We ran r2SCAN on neutral interstitial N (N_i) in Ag6Cu (I4/mmm) (35-atom simulation cell, Cu-rich chemical potentials) and found that its defect formation energy is 2.31 eV.
When neutral interstitial H (H_i) in Ba3Cu3Si2 (R-3m) (relative to the pure elements, supercell of 32 atoms) is calculated with HSE06 (remark: doubtful: it includes the strain energy of another functional's geometry), the defect formation energy is 0.08 eV.
When MoCu2Al6 (P-3m1) is calculated with r2SCAN, the DOS within ~0.4 eV of EF is 0.377 states/eV per atom.
When the (1 0 0) surface of orthorhombic AgInS2 (film thickness 3.5 Å) is calculated with HSEsol, the conduction band minimum below the vacuum level is 3.39 eV.
We ran PBEsol on the (1 1 0) surface of Sc4TiIn5 (P4/mmm) (film thickness 6.6 Å) and found that its magnetization M is 0.09 Bohr magnetons per atom.
When a neutral Ag vacancy (V_Ag) (next to 6 Ag and 6 In) in Ag5In4 (P-1) (36-atom simulation cell, In-rich chemical potentials) is calculated with HSE06 (remark: doubtful: it includes the strain energy of another functional's geometry), the defect formation energy is 0.39 eV.
We ran r2SCAN on a Lu atom occupying a Sc lattice site (Lu_Sc) (site 2 of 3) in Sc3HfC2Sb2 (P3m1) (sublattice concentration 1/12) and found that its DOS within ~0.4 eV of EF is 0.429 states/eV per atom.
When the (0 0 1) surface of BaTeS3 (Pnma) (film thickness 16.5 Å) is calculated with PBEsol, the calculated band gap is 1.78 eV.
We ran PBEsol+SOC on NdBiSbO4I (I4/mmm) and found that its calculated band gap is 0.00 eV.
When BeCdSn2P4 (I-4) is calculated with PET-OMat-S+D3(BJ) (machine-learned potential), the C44 is 49.19 GPa, the isotropic Poisson ratio (VRH) is 0.270, the longitudinal acoustic velocity (polycrystalline average) is 5.120 km/s, the isotropic aggregate VS is 2.873 km/s and the Debye temperature derived from elastic moduli is 339.2 K.
We ran r2SCAN on W2AgCuAl8 (P312) and found that its lattice parameter a is 4.959 Å and its c-axis length is 8.547 Å.
When neutral interstitial H (H_i) in Ag4Al3 (R3) (28-atom simulation cell, Ag-rich chemical potentials) is calculated with WC (remark: doubtful: it includes the strain energy of another functional's geometry), the defect formation energy is 0.64 eV.
When the (1 0 0) surface of Cs2NiH4 (I4/mmm) (film thickness 9.1 Å) is calculated with HSEsol, the valence band maximum below the vacuum level is 4.16 eV.
When SrCuF4 (I4/mcm) is calculated with HSE06 (remark: doubtful), the calculated widest band gap in the vicinity of the Fermi level is 5.251 eV.
When the (11-20) surface of CaMg5As4 (P-3m1) (film thickness 8.6 Å) is calculated with PBEsol, the valence band maximum below the vacuum level is 4.34 eV.
We ran r2SCAN on a Te atom occupying a S lattice site (Te_S) in Cu3AsS4 (P-43m) (sublattice concentration 1/16) and found that its lattice parameter a is 5.304 Å, its average distance from the dopant site to its 4 nearest neighbors is 2.541 Å and its ΔV_atom/V_atom is 2.702 %.